Q: What does SCAN give for CaHfPb2O6 in F-43m?
A: The calculated band gap is 2.93 eV.

Q: What does HSEsol give for body-centered cubic aluminum (at 5 GPa)?
A: The calculated band gap is 0.00 eV.
In the lab, Al (Fm-3m) at ambient pressure shows a band gap of 0 eV (a metal, no gap).

Q: What does mTASK give for tetragonal calcium titanate perovskite (-0.75% strain applied along the [001] axis)?
A: The calculated band gap is 3.37 eV.
Experimentally, unstrained CaTiO3 (perovskite, Pnma) has a band gap of 3.5 eV (approximate).

Q: What does r2SCAN+D3(BJ) give for C₇H₈Te in No. 4 (using the C₇H₈Se cell parameters)?
A: The calculated band gap is 2.73 eV.

Q: What does PBEsol+DMFT give for FePt3Ni8 in P2/m (+3% biaxial strain in the (100) plane)?
A: The calculated band gap is 0.00 eV.

Task: estimate the HSE06 result for Sn₄Cd₄PNAs₆ in No. 1 (using the Zn₄Sn₄PNAs₆ cell parameters) (remark: doubtful: the k-points may have missed a band edge, or a crossing of bands).
Answer: calculated band gap 0.24 eV

Task: estimate the HSE06 result for ordered Mg₀.₅Cd₀.₅CO₃ in No. 148 (using the MgFeC₂O₆ cell parameters).
Answer: calculated band gap 6.21 eV

Task: estimate the GW (G₀W₀@HSE06) result for Na₂Se₅ in No. 12 (+2.25% [001]/[010] shear strain).
Answer: calculated band gap 1.48 eV

Task: estimate the vdW-DF-cx result for Ti₃C₂Si in No. 194.
Answer: calculated band gap 0.00 eV
As measured, it has a band gap of 0 eV (a metal, no gap).

Task: estimate the r2SCAN+rVV10 result for ordered ScIr₂Sn₀.₅Ge₀.₅ in No. 129.
Answer: calculated band gap 0.00 eV

Q: What does optB88-vdW give for AuPtTaMg in No. 99?
A: The calculated band gap is 0.00 eV.

Q: What does SOGGA give for Pb6CdTe7 in I4/mmm?
A: The calculated band gap is 0.51 eV.